DFT results

Calculations on the product complex of the gas-phase ligand exchange Sc(Me-amd)Cp2 + AlCl3 → ScCp2Cl + Al(Me-amd)Cl2 (singlet; Me-amd: N,N'-dimethylacetamidinate) with PW6B95-D3(BJ)//ωB97X-D3(BJ) (remark: not checked against measurements) yield an enthalpy at 298 K relative to the separated reactants of -196.7 kJ/mol. Calculations on the entrance-channel complex of the protolysis NbF5(g) + CH3C(O)OH(g) → Nb(CH3C(O)O)F4(g) + HF(g) (in the singlet electronic state) with PBE0-D3(BJ)//ωB97X-D3(BJ) (remark: not checked against measurements) yield an enthalpy at 298 K relative to the separated reactants of -102.3 kJ/mol. With r2SCAN-D4//ωB97X-D3(BJ), we obtain for the entrance-channel complex of the protolysis Ga(CH3)3(g) + HN(CH3)2(g) → Ga(N(CH3)2)(CH3)2(g) + CH4(g) (in the singlet electronic state) (remark: not checked against measurements) an enthalpy at 298 K relative to the separated reactants of -90.8 kJ/mol. With PBE0-D3(BJ)//ωB97X-D3(BJ), we obtain for an intermediate of the gas-phase protolysis Pt(CH3O)F5 + CH3OH → Pt(CH3O)2F4 + HF (triplet, whose only reacting bonds are the old Pt-F and the new H-F) (remark: not checked against measurements; a species has a lower, rearranged form; strong spin-orbit coupling is left out) an enthalpy at 298 K relative to the separated reactants of -24.0 kJ/mol.